Co2Si-type Pd2Sn, indium on the tin site, 1 out of 8 by r²SCAN+SOC (remark: doubtful: it includes the strain energy of another functional's geometry) → substitution energy -0.24 eV
Al1 Ga5 N1 P5 (space group Pm, #6), indium on the gallium site (site 4 of 5), 1 out of 10 by HSE06 hybrid DFT (remark: doubtful: it includes the strain energy of another functional's geometry) → substitution energy 0.63 eV
Ag1 Au1 In5 Ni5 (space group Cm, #8), platinum on the nickel site (site 1 of 3), 1 out of 15 by DFT (PBEsol) → substitution energy -0.53 eV
Na (space group Im-3m, #229), substitutional cadmium, 1 out of 32 by MS-B86bl (remark: doubtful: it includes the strain energy of another functional's geometry) → substitution energy 0.05 eV
Ag1 Cl4 Cu2 (space group P-42m, #111), cadmium on the copper site, 1 out of 8 by HSE06 hybrid DFT (remark: doubtful: it includes the strain energy of another functional's geometry) → substitution energy -2.08 eV
Hf2 O6 Pb1 Sr1 (space group Amm2, #38), selenium on the oxygen site (site 4 of 4), 1 out of 18 by MACE-MPA-0+D3(BJ) (machine-learned potential) → substitution energy 4.51 eV
S2 Se1 Te1 Zn4 (space group Pm, #6), chlorine on the sulfur site (site 1 of 2), -2.4% in-plane biaxial strain, (001)-oriented (hexagonal parent {10-10}), doping level 1 in 8 by DFT (PBEsol) → substitution energy 1.29 eV
Ge1 Hf1 O8 Ti2 (space group Cm, #8), bismuth on the titanium site (5-fold site), 1 out of 6 by AM05 (remark: doubtful: it includes the strain energy of another functional's geometry) → substitution energy 7.05 eV
Ni1 Sc1 Ti1 (space group P-62m, #189), niobium on the scandium site, 1 out of 9 by r²SCAN+SOC (remark: doubtful: it includes the strain energy of another functional's geometry) → substitution energy 0.94 eV
As4 Hf2 Pd4 Ti1 (space group P1, #1), zirconium on the hafnium site (15-fold site), 1 out of 6 by HSE06 hybrid DFT (remark: doubtful: it includes the strain energy of another functional's geometry) → substitution energy -0.29 eV
Ir1 Ni1 Si4 (space group R-3m, #166), germanium on the silicon site (4-fold site), 1 out of 16 by rev-vdW-DF2 (remark: doubtful: it includes the strain energy of another functional's geometry) → substitution energy 0.54 eV
monoclinic As2Se3 (space group P21/c), Cl substituting for Se (site 1 of 3), 1 in 24 by DFT-LDA (remark: doubtful: it relaxed to a cell whose proportions differ from the given one's by over 8%) → substitution energy -0.28 eV